DFT results

| compound | space group | theory | γ_surf [J/m2] |
|---|---|---|---|
| Ag4 Sc1 (231) surface | I4/m, no. 87 | r2SCAN | 1.3 |